DFT results

NH4Na2Tl3Be2InAlF14 (#1) | the Bethe-Salpeter equation (on r2SCAN's bands) | binding energy of the lowest singlet exciton by the Bethe-Salpeter equation 1.056 eV | height of the lowest singlet exciton above the lowest triplet 1254.5 meV | best-polarised oscillator strength of the first bright exciton 2.7 per nm³ | total oscillator strength of the first bright exciton 0.91 per nm³ | separation of the lowest singlet from the first that isn't dark 0.000 meV | height of the first bright exciton above the lowest singlet 0.000 meV
W3BS8 (#26) | r2SCAN+rVV10 | shear modulus 20 GPa | Young's modulus 49 GPa
LiNbMoO6 (#146) | r2SCANh | static permittivity 19
Cs6HgTl6Ge6 (#148), (01-12) surface | DFT-PBEsol | surface energy 0.2 J/m²
YIn11N12 (#36), (010) surface | r2SCAN+rVV10 | ionization potential 4.9 eV
MnSnGeO6 (#149), temperature: 300 | DFT-HSE06 | share of the heat-carrying phonons' scattering that is by four-phonon collisions at 300 K by the Boltzmann equation in HSE06 2.1 % | free path beyond which half of the heat is carried at 300 K by the Boltzmann equation in HSE06 126.1 nm
rutile titanium dioxide | DFT-r2SCAN | net moment 0.0 μB per atom
wurtzite GeSi, temperature: 300 | DFT-HSE06 | lattice thermal conductivity along c at 300 K by the Boltzmann equation in HSE06 101.52 W/(m K) | rise in the lattice thermal conductivity in HSE06 at 300 K with one isotope of each element 40.4 %
Ti5C4H (#156) | DFT-r2SCAN | net moment 0.0 μB per atom
K7NaSn2Ge6 (#205) | DFT-r2SCAN | shear modulus 7 GPa | Young's modulus 19 GPa
CsNa3Ga4Sb16 (#6), temperature: 600, bands: hse06, carriers: electrons, doping: 19 | strained cells' stresses (r2SCAN+rVV10) | longitudinal modulus, as AMSET was given it 48 GPa
Co4Be2GeSi (#123) | DFT-r2SCAN | bulk modulus 226 GPa
InGaSe2Cl2 (#4) | DFT-HSE06 | volume 31 Å³ per atom
CdHfN2 (#122) | r2SCAN+rVV10 | calculated band gap 1.8 eV
Re2AgB3 (#164) | r2SCAN+rVV10 | density 13.10 g/cm³ | energy above competing phases 45 meV/atom
CrB-type tantalum monoboride, (131) surface | DFT-r2SCAN | work function 3.7 eV [experimental value: TaB (Cmcm): work function = 2.89 eV]
Pd5TlAs (#123) | DFT-r2SCAN | net moment 0.0 μB per atom
Tl2BeSiS4 (#5) | r2SCAN with independent particles and HSE06's gap | Abbe number 12.7 | spread of the onset of absorption between polarisations 0.17 eV | electronic permittivity by independent particles 5.66 | limiting solar efficiency of a film 500 nm thick 2.7 % | absorption coefficient at 589 nm 0.00 per μm
Li3Hf2TaIr2PtGa2Si (#8) | DFT-r2SCAN | bulk modulus 170 GPa
germanium disulfide (#137), (001) surface | r2SCAN+rVV10 | surface energy 0.1 J/m²
LiGa2Ge2 (I-42d) | a learned potential, on a structure that the potential relaxed and DFT didn't | volume by a learned potential, on a structure that it relaxed and DFT didn't 19.80 Å³ per atom | formation energy by a learned potential, on a structure that it relaxed and DFT didn't -0.117 eV per atom | energy above rivals by a learned potential, on a structure that it relaxed and DFT didn't 67 meV per atom
Sc4ZrAu5 (#166) | DFT-r2SCAN | net moment 0.0 μB per atom
TlCuO (#15) | r2SCAN+U | shear modulus 5 GPa | Young's modulus 15 GPa
indium nitride, temperature: 300, grain: 20 | Boltzmann equation in r2SCAN+rVV10 (remark: without scattering by electrons) | mean lattice thermal conductivity at 300 K by the Boltzmann equation in r2SCAN 117.85 W/(m K) | lattice thermal conductivity in its worst direction at 300 K by the Boltzmann equation in r2SCAN 113.45 W/(m K) | ratio of the best direction's lattice thermal conductivity to the worst's at 300 K by the Boltzmann equation in r2SCAN 1.12 | mean lattice thermal conductivity in r2SCAN with dispersion forces at 300 K in grains of 20 nm 13.29 W/(m K) [experimental value: thermal conductivity = 1.2 W/(cm K), or 120 W/(m K)]